At the GGA-PBE level, AgCo (space group Pmma, No. 51) shows a density of electronic states g(E) within roughly 0.4 eV on either side of the Fermi level of 1.082 states/eV per atom, a spin polarisation of the electronic states near the Fermi level of -72.18 %, a maximum spin magnetic moment on a single atom of 1.797 μ_B and a relative energy E_rel (reference: P-6m2 ordering) of -13.94 meV/atom.